Computed values

Task: estimate the DFT (PBEsol) result for orthorhombic intermetallic Hf2ZrGa3 in Cmmm, orthorhombic.
Answer: density of electronic states g(E) within roughly 0.2 eV on either side of the Fermi level 0.653 states/eV per atom

Q: What does DFT (PBEsol) give for tetragonal LiReO4 (lithium rhenium oxide) in I-4, tetragonal?
A: The isotropic shear modulus μ (Hill approximation) is 5.51 GPa, the E_VRH is 14.60 GPa, the elastic stiffness coefficient c11 is 22.69 GPa, the elastic stiffness coefficient c12 is 5.87 GPa and the elastic stiffness coefficient c13 is 12.28 GPa.

Q: What does DFT-LDA give for hexagonal HfNiP (hafnium nickel phosphide) in P6_3/mmc, hexagonal?
A: The density of electronic states g(E) within roughly 0.2 eV on either side of the Fermi level is 0.526 states/eV per atom.

Task: estimate the HSE06 hybrid DFT result for tetragonal Fr2MoOCl5 in I4mm, tetragonal.
Answer: a 7.495 Å, unit-cell parameter c 10.66 Å, density ρ 4.079 g cm⁻³ and mean distance to the closest neighbouring atom 2.556 Å

Task: estimate the r²SCAN+D3(BJ) result for triclinic ZnTlF6 (zinc thallium fluoride) in P-1, triclinic.
Answer: lowest zone-center optical phonon frequency (negative if imaginary) 120.4 cm-1

Task: estimate the r2SCAN meta-GGA result for tetragonal Ga2AlBSb4 in I-42m, tetragonal.
Answer: density ρ 5.316 g cm⁻³, mean distance to the closest neighbouring atom 2.446 Å, a 5.945 Å, unit-cell parameter c 11.74 Å and d_avg (Sb site to first-shell neighbours) 2.321 Å

Task: estimate the DFT-LDA result for CsCl-type RuAl (-1.2% uniaxial strain along [001]).
Answer: density of electronic states g(E) within roughly 0.2 eV on either side of the Fermi level 0.768 states/eV per atom and mean Fermi speed 5.745 10⁵ m/s

Task: estimate the BEEF-vdW result for tetragonal intermetallic NiPt2 in I4/mmm, tetragonal.
Answer: heat of formation -0.07 eV/atom